Computed values

Compound  Symmetry  Case  Functional  Remark  Result
intermetallic YNbMo4  F-43m, no. 216  neutral vacancy on the Mo sublattice (V_Mo), calculated in a cell of 24 atoms  DFT-PBE  -  average DOS within approximately ±0.4 eV of the Fermi level 0.873 states/eV per atom
TiHfCN  P4/mmm, no. 123  -  PET-MAD-S 1.6 (machine-learned potential)  without LO-TO splitting  highest phonon wavenumber at q = 0 (without LO–TO splitting) 633 cm-1